DFT results

r2SCAN with HSE06 band edges run on skutterudite Co2Ge3S3 [No. 148], point defect V_S, site 18f at 0.05 0.45 0.1, in the growth that favours it most (remark: further charges may be stable) finished: defect formation energy at mid-gap = 2.36 eV
r2SCAN with HSE06 band edges run on Ga4Sr3O9 [No. 2], point defect V_O, site 2i at 0.3 0.64 0.91, in the growth that favours it most (remark: further charges may be stable) finished: defect formation energy at mid-gap = 0.20 eV